Simulation summary

(1̄11)-oriented monoclinic HfO₂ after surface hydroxylation (2.3 × 10¹⁴ terminal and 2.3 × 10¹⁴ bridging OH groups/cm²), surface Hf atom (bonded to 6 O, and to O of the adsorbate; 1.6 Å below the adsorbate-free surface's top heavy atom; one of 2 alike) beside the adsorbed product of the step O-H* + MoO2Cl2 → O-MoO2Cl* + HCl, surface coverage 0.76 nm⁻² | r2SCAN ΔSCF on r2SCAN+rVV10 geometries (remark: its lab check passed, but had no case like this; the product may have lower forms; less sure for a transition metal in a compound) | Hf 4f7/2 relative binding energy (substrate line set to zero): 0.16 eV | initial-state term of ΔE_B(Hf 4f7/2) relative to the substrate line: 0.06 eV | final-state relaxation term in BE(Hf 4f7/2) − BE(substrate Hf 4f7/2): 0.10 eV